Simulation summary

Compound; Symmetry; Case; Functional; Remark; Result
orthorhombic Ba3Li4Sb4; Immm, No. 71; electron carriers; HSE06 + spin-orbit coupling; -; S at carrier concentration 1e+18 cm⁻³ and T = 600 K -5 μV K⁻¹
rhombohedral Al4Zr3C6; R-3m, No. 166; p-type conduction; r2SCAN + spin-orbit coupling; The undoped crystal's own electrons and holes change the coefficient by 10 μV/K or more up to 10²¹ per cm³ at 300 K, up to 10²¹ at 600 K and up to 10²¹ at 900 K, and the second set's often at heavier doping and lower temperature too. Those values hang on the overlap, and on giving electrons and holes the same relaxation time. r2SCAN can close a real gap. HSE06 gives these bands no gap; "S at carrier concentration 1e+18 cm⁻³ and T = 600 K 4 μV K⁻¹; S at carrier concentration 1e+19 cm⁻³ and T = 600 K 4 μV K⁻¹"
rhombohedral Bi2Ge2Te5; R3m, No. 160; p-type conduction; HSE06 + spin-orbit coupling; -; S at carrier concentration 1e+18 cm⁻³ and T = 600 K 7 μV K⁻¹
tetragonal Cu2BaO2; I4_1/amd, No. 141; p-type conduction; HSE06 + spin-orbit coupling; -; "S at carrier concentration 1e+18 cm⁻³ and T = 600 K 696 μV K⁻¹; S at carrier concentration 1e+19 cm⁻³ and T = 600 K 498 μV K⁻¹; S at carrier concentration 1e+20 cm⁻³ and T = 600 K 304 μV K⁻¹; S at carrier concentration 1e+21 cm⁻³ and T = 600 K 135 μV K⁻¹"
rhombohedral InAsO3; R3m, No. 160; p-type conduction; HSE06 + spin-orbit coupling; -; "S at carrier concentration 1e+18 cm⁻³ and T = 600 K 842 μV K⁻¹; S at carrier concentration 1e+19 cm⁻³ and T = 600 K 644 μV K⁻¹; S at carrier concentration 1e+20 cm⁻³ and T = 600 K 446 μV K⁻¹; S at carrier concentration 1e+21 cm⁻³ and T = 600 K 249 μV K⁻¹"